DFT results

formula & symmetry & theory & result \\
\hline
BiGaSe$_{3}$ & Ama2 & r²SCAN+rVV10 & average partial charge on bismuth by Bader partitioning 1.16 e; average partial charge on gallium by Bader partitioning 1.05 e; average partial charge on selenium by Bader partitioning -0.74 e \\
Mn$_{6}$AlGe & P4/mmm & DFT-r2SCAN & average partial charge on manganese by Bader partitioning 0.01 e; average partial charge on aluminum by Bader partitioning 0.71 e; average partial charge on germanium by Bader partitioning -0.79 e \\
Ti5MnCo4 & P4/mmm & DFT-r2SCAN & average partial charge on titanium by Bader partitioning 1.29 e; average partial charge on manganese by Bader partitioning -1.23 e; average partial charge on cobalt by Bader partitioning -1.30 e \\
RbLiTlCl$_{3}$ & P2$_{1}$/m & r²SCAN+rVV10 & average partial charge on rubidium by Bader partitioning 0.86 e; average partial charge on lithium by Bader partitioning 0.90 e; average partial charge on thallium by Bader partitioning 0.72 e; average partial charge on chlorine by Bader partitioning -0.82 e \\